Formula; Space group; Theory; Result
monoclinic C14H8N2S2; P21/c, monoclinic; r²SCAN+rVV10; "magnitude of CQ(S) 27.8 MHz; highest S NQR frequency 15.0 MHz"
monoclinic ytterbium selenite fluoride (Yb(SeO3)F); P21/c, monoclinic; r²SCAN; "VBM offset between the two spin channels 0.12 eV; conduction band edge splitting ΔEc between spin channels 4.17 eV"
Rb2CeTe3; C2/m; r²SCAN shifted to the HSE06 gap + SOC; "theoretical energy difference ΔE (absorption onset minus band gap) 0.02 eV; energy at which direct absorption first reaches 10 per micrometre 1.59 eV; absorption coefficient at 589 nm from direct transitions 27 per μm; ideal solar cell efficiency for a 0.5 μm thick absorber with direct absorption only 32.5 %"
tetragonal AlCu; I41/amd, tetragonal; r²SCAN; resistivity–mean free path product along the worst axis 9.15 ×10⁻¹⁶ Ω m²